Computed values

* CaMgS₂ (space group No. 123): PET-MAD-S 1.6 (machine-learned potential) lowest zone-center optical phonon frequency (negative if imaginary) 114.9 cm⁻¹